DFT results

Calculations on a Ga atom (bonded to 4 O; 2.99 Å from the defect) at interstitial H (charge -1; as a hydroxyl; nearest metals Zn at 2.5 Å, In at 2.7 Å, Zn at 2.7 Å, Ga at 3.0 Å and Zn at 3.2 Å) in amorphous InGaZnO4 of low density (5.24 g/cm³) with LAK on r²SCAN geometries (remark: such values missed their lab check; a learned potential made the glass; metals trap two of the electrons, and in HSE06 such forms are almost never as stable as charge +1; includes a lasting rearrangement of the glass) yield a ⁷¹Ga QCC (C_Q) of 25.6 MHz.